DFT results

orthorhombic Zr$_{6}$MoW$_{3}$ (Amm2) by r2SCAN+D3(BJ) -> mean atomic volume 19.4 Å³/atom
orthorhombic Pt$_{5}$Pb (Cmmm) by DFT (PBEsol) -> frequency of the lowest Γ-point optical mode (negative values denote imaginary frequencies) 60.90 cm^-1
rhombohedral CdGa$_{4}$P$_{4}$Se (R3m), -0.5% uniaxial deformation along [0001] by r2SCAN+SOC -> mean atomic volume 21.6 Å³/atom
rhombohedral PbCd$_{4}$SeTe$_{4}$ (R3m) by DFT (r2SCAN) -> D$_{calc}$ 5.753 g cm⁻³, average nearest-neighbor distance 2.817 angstrom, a 4.583 angstrom, c-axis lattice parameter 59.33 angstrom, average nearest-neighbor distance at the 4-coordinate Pb site 3.143 angstrom
orthorhombic calcium dichloride (Pnnm) by r2SCAN+D3(BJ) -> calculated band-gap energy 6.04 eV; vs experiment: band gap 10.5 eV (single crystal, XPS and quantum yield)
zinc-blende BeSe (F-43m), -0.8% biaxial strain in the (110) plane by TASK -> calculated smallest valence-to-conduction band gap at the same k-point 6.257 eV; vs experiment: unstrained BeSe (zincblende, F-43m): smallest direct gap 5.5 eV (direct gap at zone centre)
rhombohedral Cd$_{4}$SSe$_{2}$Te (R3m) by hybrid DFT (HSE06) -> heat of formation -0.54 eV per atom
monoclinic GeBiF$_{5}$ (C2/c) by PBEsol+D3(BJ) -> CBM effective mass 0.54 mₑ